DFT results

r²SCAN predicts that Sb on N's site in beta-Si3N4 [P63/m] (on the N site with 3 Si neighbours at a mean 1.74 Å, net spin 0 μB at charge -2 and 1 μB at charge -3) (remark: it has rearranged away from the named sites; one charge is never the lowest (negative U); such energies were too low in their lab check) has an optical ionization energy (vertical) for electron detrapping from charge -3 of 1.48 eV and an E_em for hole capture at q = -3 (vertical, if radiative) of 3.51 eV.
HISS predicts that an As vacancy defect (VAs) in zinc-blende GaAs (net spin 1 μB at charge 0 and 0 μB at charge -1) (remark: one charge is never the lowest (negative U); such values missed their lab check) has an optical ionization energy (vertical) for electron detrapping from charge -1 of 1.41 eV, an E_em for hole capture at q = -1 (vertical, if radiative) of 0.31 eV and a vertical optical ionization energy, hole to the valence band, initial charge state 0 of 1.69 eV.
r²SCAN gives Mn replacing La (MnLa) in hexagonal La2O3 [P-3m1] (net spin 2 μB at charge +2 and 3 μB at charge +1) (remark: one charge is never the lowest (negative U); the host also self-traps holes; such energies were too low in their lab check) a vertical optical ionization energy, hole to the valence band, initial charge state +2 of 2.63 eV.
HSE predicts that interstitial C (C_{i}) in 4H-SiC (net spin 2 μB at charge 0 and 1 μB at charge -1, in a metastable form at charge -1) (remark: the spin is unsure; such energies were too low in their lab check) has an optical ionization energy (vertical) for electron detrapping from charge -1 of 0.70 eV, an E_em for hole capture at q = -1 (vertical, if radiative) of 2.44 eV and a vertical optical ionization energy, hole to the valence band, initial charge state 0 of 3.12 eV.
DD-r²SCAN gives a La–H defect pair (La_{Hf}–H_{i}) in baddeleyite-type HfO2 (net spin 0 μB at charge 0 and 1 μB at charge -1) (remark: one charge is never the lowest (negative U); such values missed their lab check) an optical ionization energy (vertical) for electron detrapping from charge -1 of 1.56 eV.
r²SCAN gives the Ru interstitial (Ru_{i}) in sapphire (Al2O3) (net spin 1 μB at charge -1 and 0 μB at charge -2) (remark: one charge is never the lowest (negative U); such energies were too low in their lab check) an optical ionization energy (vertical) for electron detrapping from charge -2 of 3.12 eV and an E_em for hole capture at q = -2 (vertical, if radiative) of 4.03 eV.
HSE gives an As–H defect pair (As_{Si}–H_{i}) in α-quartz SiO2 (net spin 1 μB at charge -1 and 0 μB at charge -2, in a metastable form at charge -2) (remark: it has rearranged away from the named sites; one charge is never the lowest (negative U); the pair isn't bound at some charges; such energies were too low in their lab check) an optical ionization energy (vertical) for electron detrapping from charge -2 of 2.00 eV and an E_em for hole capture at q = -2 (vertical, if radiative) of 5.82 eV.
HSE gives Cu replacing Hf (CuHf) in HfZrO4 [Pc] (net spin 3 μB at charge +2 and 4 μB at charge +1, in a metastable form at charge +2) (remark: the same atoms are lower as another defect; may be a broken-symmetry spin state; one charge is never the lowest (negative U); the spin is unsure; the host also self-traps holes; such energies were too low in their lab check) a vertical optical ionization energy, hole to the valence band, initial charge state +2 of 1.35 eV.